{"compound": "a regular Zn atom (as a self-trapping site) near the interface of amorphous HfO2 on amorphous InGaZn4O7", "system": "6.8 Å into the amorphous InGaZn4O7 from interface 1, at a site bonded to 4 O", "method": "r2SCAN", "remark": "one site in one model; shallow levels aren't counted", "thermodynamically stable charge state for all Fermi levels in the gap of amorphous InGaZn4O7 [e]": 0.00}